Simulation summary

| Compound | Space group | Method | Remark | E_mix (ref. LaCd2 and LaZn2, both P6/mmm) [meV atom⁻¹] |
|---|---|---|---|---|
| LaZnCd | P63/mmc | LDA+SOC | doubtful: it includes the strain energy of another functional's geometry | 27.05 |
| La2ZnCd3 | P-6m2 | rSCAN | doubtful: it includes the strain energy of another functional's geometry | 22.19 |